DFT results

Calculations on SnCa2ZnHf4O12 (Immm) with GGA-PBEsol yield an average distance d_avg from Ca to the 4 nearest atoms of 2.361 angstrom.